We ran ωB97X-D3(BJ) on gaseous GaH(OEt)⁻ (singlet, anion of: ethoxohydridogallium) and found that its center-to-ligand Ga-H separation is 1.744 Å, its gallium–oxygen distance is 1.911 Å and its H-Ga-O bond angle is 94 degrees.

When gaseous GaHEt (name: ethylhydridogallium) is calculated with ωB97X-D3(BJ), the center-to-ligand Ga-H separation is 1.600 Å, the center-to-ligand Ga-C separation is 1.994 Å and the C-Ga-H bond angle is 119 degrees.

We ran ωB97X-D3(BJ) on gaseous GaH2Cl⁻ (doublet, anion of: chlorodihydridogallium) and found that its center-to-ligand Ga-H separation is 1.614 Å, its gallium–chlorine distance is 2.313 Å, its Cl-Ga-H bond angle is 106 degrees and its H-Ga-H bond angle is 115 degrees.

We ran ωB97X-D3(BJ) on gaseous GaH(OH)2⁻ (doublet, anion of: hydridodihydroxogallium) and found that its center-to-ligand Ga-H separation is 1.623 Å, its center-to-ligand d$_{min}$(Ga–O) is 1.875 Å, its longest center-to-ligand Ga–O distance is 1.892 Å, its minimum bond angle θ(H–Ga–O) is 108 degrees, its largest hydrogen–gallium–oxygen bond angle is 114 degrees and its O-Ga-O bond angle is 104 degrees.

When gaseous GaH2(NEt2)⁺ (doublet, cation of: (diethylamido)dihydridogallium) is calculated with ωB97X-D3(BJ), the center-to-ligand Ga-H separation is 1.540 Å, the gallium–nitrogen distance is 1.988 Å, the H-Ga-H bond angle is 142 degrees and the H-Ga-N bond angle is 109 degrees.

We ran PBE0-D3(BJ) on gaseous GaHF2 and found that its Ga-H internuclear separation (center-ligand) is 1.519 Å, its Ga-F internuclear separation (center-ligand) is 1.732 Å, its central Ga atomic charge from intrinsic atomic orbitals is 1.27 e and its QTAIM atomic charge q(Ga) at the central atom is 1.73 e.

We ran ωB97X-D3(BJ) on gaseous GaHI2⁺ (doublet, cation of: hydridodiiodogallium) and found that its gallium–hydrogen distance is 1.525 Å, its center-to-ligand Ga-I separation is 2.482 Å, its H-Ga-I bond angle is 139 degrees and its I-Ga-I bond angle is 82 degrees.

When gaseous GaHBr2 is calculated with PBE0-D3(BJ), the Ga-H internuclear separation (center-ligand) is 1.534 Å, the Ga-Br internuclear separation (center-ligand) is 2.264 Å, the central Ga atomic charge from intrinsic atomic orbitals is 0.61 e and the QTAIM atomic charge q(Ga) at the central atom is 1.32 e.